Simulation summary

orthorhombic TmCoSn (space group Pnma) by PBE => lattice parameter a 7.146 Å, b 4.557 Å, lattice parameter c 7.306 Å
W3MoSe8 (space group Imm2), -0.75% biaxial strain in the (010) plane by PBE+D3(BJ) => lattice parameter a 3.256 Å, b 25.62 Å, lattice parameter c 5.640 Å, ρ 9.032 g/cm3, nearest-neighbor distance averaged over all atoms 2.529 Å, distance from selenium to the closest atom in its first coordination shell 2.525 Å
tetragonal TiCo₂Al (space group P4/mmm), ε_[001] = -4.5%, uniaxial by PBEsol => lattice parameter a 4.118 Å, lattice parameter c 2.768 Å, ρ 6.817 g/cm3, nearest-neighbor distance averaged over all atoms 2.481 Å, distance from titanium to the closest atom in its first coordination shell 2.481 Å, maximum first-shell bond length around titanium 2.481 Å
zircon-type ThGeO₄ by r²SCAN => lattice parameter a 7.259 Å, lattice parameter c 6.555 Å, ρ 7.090 g/cm3, nearest-neighbor distance averaged over all atoms 1.857 Å, distance from oxygen to the closest atom in its first coordination shell 1.757 Å, maximum first-shell bond length around oxygen 1.757 Å [observed: a = 7.231 Å (zircon (β), thermally prepared), density = 7.16 g/cm³ (zircon (β), X-ray density)]
zinc-blende CdS (space group F-43m), at 2 GPa by PBEsol => lattice parameter a 5.775 Å, ρ 4.983 g/cm3, nearest-neighbor distance averaged over all atoms 2.501 Å, distance from cadmium to the closest atom in its first coordination shell 2.501 Å, maximum first-shell bond length around cadmium 2.501 Å, ΔV/V -2.957 % [observed: CdS (cubic, F-43m) at ambient pressure: density = 4.83 g/cm³ (298 K); CdS (zincblende, F-43m) at ambient pressure: a = 5.82 Å (synthetic)]
FePd3Cu3Al (space group P-4m2) by PBEsol => lattice parameter a 3.694 Å, lattice parameter c 7.595 Å, ρ 9.494 g/cm3, nearest-neighbor distance averaged over all atoms 2.604 Å, distance from iron to the closest atom in its first coordination shell 2.612 Å, maximum first-shell bond length around iron 2.705 Å
rhombohedral Zn₂SnGeO₆ (space group R3) by LDA => lattice parameter a 5.101 Å, lattice parameter c 13.63 Å, ρ 6.778 g/cm3, nearest-neighbor distance averaged over all atoms 1.932 Å, distance from germanium to the closest atom in its first coordination shell 1.876 Å, maximum first-shell bond length around germanium 1.950 Å
Al3Ga3N4As2 (space group Amm2), at 5 GPa by PBEsol => lattice parameter a 4.013 Å, b 3.138 Å, lattice parameter c 26.77 Å, ρ 4.887 g/cm3, nearest-neighbor distance averaged over all atoms 1.997 Å, distance from arsenic to the closest atom in its first coordination shell 2.400 Å